First-principles data

The (11-20) surface of BaCeN2 (P63/mmc) (9.1 Å film) was studied in HISS, where its CBM depth below vacuum equals 0.99 eV.
Within DFT-r2SCAN, SrPtWO6(11-20) (P312) (slab thickness = 7.9 Å) (remark: doubtful: a missing or small moment may come from starting with too little spin, or none) is found to have a CBM depth below vacuum of 5.76 eV.
Cs2TiBr5I(100) (I4mm) (slab thickness = 15.3 Å) was studied in DFT-r2SCAN, where its CBM depth below vacuum equals 4.84 eV.
The (010) surface of ZnSiO3 (Pnc2) (14.4 Å film) was studied in optB88-vdW, where its CBM depth below vacuum equals 3.80 eV.
The (100) surface of RbCl2 (I4/mmm) (11.2 Å film) was studied in DFT-HSE06, where its CBM depth below vacuum equals 2.93 eV.
An isolated sheet of MgSn3O4 (C2/m) (thickness of 2 layers) was studied in rev-vdW-DF2, where its CBM depth below vacuum equals 3.19 eV.
Ca2Cu2PAs(11-20) (P-6m2) (slab thickness = 8.1 Å) was studied in optB86b-vdW, where its CBM depth below vacuum equals 3.25 eV.
Zn2SiO4(100) (I-42m) (slab thickness = 4.7 Å) was studied in DFT (LDA), where its CBM depth below vacuum equals 5.25 eV.
Within DFT-r2SCAN, CuZn2P2O8(001) (P-1) (slab thickness = 12.3 Å) is found to have a CBM depth below vacuum of 5.98 eV.
Ca4FeO5(100) (I4/m) (slab thickness = 14.7 Å) was studied in DFT-HSE06, where its CBM depth below vacuum equals 0.98 eV.
The (010) surface of BaSiTe3 (P-1) (7.7 Å film) was studied in DFT-PBEsol, where its CBM depth below vacuum equals 3.86 eV.
Within HISS, GaS(100) (Pnnm) (slab thickness = 10.4 Å) is found to have a CBM depth below vacuum of 3.70 eV.
LiCrGe2O6(001) (C2/c) (slab thickness = 10.2 Å) was studied in r2SCAN+rVV10, where its CBM depth below vacuum equals 4.87 eV.
Within TASK, an isolated sheet of AuNbS3 (P21/m) (thickness of 2 layers) is found to have a CBM depth below vacuum of 5.32 eV.
Within DFT-r2SCAN, the (100) surface of Sc2GeTe4 (I-4m2) (5.8 Å film) is found to have a CBM depth below vacuum of 4.13 eV.
Within vdW-DF-cx, the (10-11) surface of ilmenite-type MgGeO3 (R-3) (4.1 Å film) is found to have a CBM depth below vacuum of 2.62 eV.